DFT results

* trigonal In2AlP2As (P3m1), neutral Al antisite on the P site (next to 1 Al and 3 In), 24-atom supercell, elemental reference states: PET-OMat-S (machine-learned potential) energy of formation 2.72 eV